Simulation summary

According to rev-vdW-DF2, subsurface interstitial P under the Ir(100) surface (1.7 P atoms/nm², most stable site up to 2.15 Å deep) (remark: the real surface reconstructs, unlike this one; a host atom moved far off its site) has a maximum host-atom displacement of 1.33 angstrom and a host-lattice strain energy of 4.38 eV.